Calculations on Ti2N2BrF (space group P-1) with r2SCAN+rVV10 yield a B0 of 47 GPa. Calculations on NaNbV2O8 (space group P2_1) with r2SCAN+rVV10 yield a B0 of 51 GPa.